First-principles data

PBEsol ΔSCF on r²SCAN+rVV10 geometries run on amorphous SiO2 with 4.1 OH per nm², C atom (in C8H11O2Si; bonded to 2 C and Si) of the adsorbed product of the step O-H* + SiPh(OMe)3 → O-SiPh(OMe)2* + MeOH, coverage 0.69 per nm² (remark: not checked against measurements; one small patch, and a learned potential made the glass; the surface is metastable, as it has a lower form; the product may have lower forms) finished: core-level C 1s binding-energy shift (relative to C bonded to 2 C and Si in gaseous SiPh(OMe)3) = -0.10 eV